| Crystal | Space group | Case | Functional | Remark | Result | measured |
|---|---|---|---|---|---|---|
| FeSbTe | Pnma | - | HISS | not the ground state; doubtful: it relaxed to a cell whose proportions differ from the given one's by over 8% | theoretical bandgap 0.27 eV | - |
| Nb2W | I4/mmm | (001) surface, 19.4 Å film | HSE03 | doubtful: it includes the strain energy of another functional's geometry | surface formation energy 2.60 J m⁻² | - |
| TaSi | P213, #198 | (001) surface plane, film 10.0 angstroms in thickness | LDA (VWN) | - | density of states N(E) averaged over approximately E_F ± 0.2 eV 0.466 states/eV per atom | - |
| Pd2P | Fm-3m | (111) surface, 13.0 Å film | HSE06 | - | theoretical bandgap 0.00 eV | - |
| W3Nb4 | Cm, #8 | (010) surface plane, film 4.8 angstroms in thickness | PBEsol | - | electron work function 3.72 eV | - |
| Pt8Mn | I4/mmm, #139 | neutral Mn on the Pt site (MnPt) (next to 1 Mn and 11 Pt), 27-site supercell | r2SCAN+rVV10 | - | density of states N(E) averaged over approximately E_F ± 0.4 eV 0.963 states/eV per atom; degree of spin polarisation around E_F 21.19 %; maximum spin magnetic moment on a single atom 4.134 Bohr magnetons | - |
| RuYKH6 | F-43m, #216 | Sr incorporated on the K sublattice (SrK), on 1 of 8 sublattice sites | optB86b-vdW | doubtful: the moment doesn't fit the electron count, so bands are partly filled on this k-mesh | M_tot per cell 0.774 Bohr magnetons; maximum spin magnetic moment on a single atom 0.050 Bohr magnetons | - |
| In3AgAu6 | P21/m, #11 | (001) surface plane, film 10.1 angstroms in thickness | r2SCAN+SOC | - | electron work function 4.32 eV | - |
| ZnSrOTe | Cmc21, #36 | (100) surface plane, film 6.4 angstroms in thickness | HSE06 | - | theoretical minimum direct band gap 3.100 eV | - |
| Co3Ca2O8 | C2/m, #12 | Fe incorporated on the Co sublattice (FeCo) (site 1 of 2), on 1 of 6 sublattice sites | r2SCAN | - | lattice parameter along the a axis 10.91 Å; unit-cell parameter b 5.747 Å; lattice constant c 4.863 Å; ⟨d⟩ from the doped site to its 6 NNs 1.847 Å; volume change per atom 0.255 % | - |
| AlGa2Pd4Ca | R-3m, #166 | neutral Al on the Ga site (AlGa), 32-atom supercell, referenced to the pure elements | SevenNet-0 (machine-learned potential) | - | ΔE_f -0.11 eV | - |
| ZrICl | C2/m | - | rVV10 | - | theoretical bandgap 0.51 eV | - |
| Zn2SiO4 | I-42d | - | LDA | - | theoretical largest energy gap near the Fermi level 2.885 eV; theoretical electronic gap between occupied and empty levels 2.885 eV | Zn2SiO4 (willemite, R-3): band gap = 5.4 eV |
| MnRb2I6 | Fm-3m, #225 | neutral I vacancy (VI), 36-site supercell | PBEsol+DMFT | - | largest screened d-shell local moment in the paramagnetic phase 4.333 Bohr magnetons; largest instantaneous d-electron local moment 4.413 Bohr magnetons | - |
| ZnPtSr2 | P21/m, #11 | (100) surface plane, film 5.8 angstroms in thickness | HSE06 | - | density of states N(E) averaged over approximately E_F ± 0.2 eV 0.494 states/eV per atom | - |
| PdZrAs2 | P4/nmm | (100) surface, 13.5 Å film | MS-PBEl | - | electron work function 4.39 eV | - |
| Sn2Si5 | C2/m | - | PET-MAD-S 1.6 (machine-learned potential) | without LO-TO splitting | highest Γ-point phonon frequency 479 1/cm | - |
| LiBa4Ta3O12 | Im-3m | neutral H interstitial, 40-atom cell | HSE06 | - | theoretical largest energy gap near the Fermi level 4.330 eV; theoretical electronic gap between occupied and empty levels 0.000 eV | - |
| Mo2V9 | C2/m, #12 | (110) surface plane, film 4.0 angstroms in thickness | HSE06 | - | density of states N(E) averaged over approximately E_F ± 0.2 eV 0.693 states/eV per atom | - |
| rock-salt TaC | Fm-3m, #225 | Re incorporated on the Ta sublattice (ReTa), on 1 of 16 sublattice sites | PBEsol | doubtful | substitution energy 2.77 eV | - |
| Pd2Ti3 | P4/mmm, #123 | (101) surface plane, film 5.6 angstroms in thickness | PBEsol | - | degree of spin polarisation around E_F 5.52 %; maximum spin magnetic moment on a single atom 0.895 Bohr magnetons | - |
| fluorite-type CoSi2 | Fm-3m | Ir substituting for Co, 1 in 8 | LDA | - | density of states N(E) averaged over approximately E_F ± 0.4 eV 0.358 states/eV per atom | - |
| RhSrBaGe | R3m, #160 | (11-20) surface plane, film 8.6 angstroms in thickness | HSE06 | - | theoretical bandgap 0.00 eV | - |
| Sn2Pt9Hf | P4/mmm, #123 | neutral Pt vacancy (VPt) (site 3 of 4), 24-atom supercell, referenced to the pure elements | r2SCAN+rVV10+SOC | doubtful: it includes the strain energy of another functional's geometry | ΔE_f 1.16 eV | - |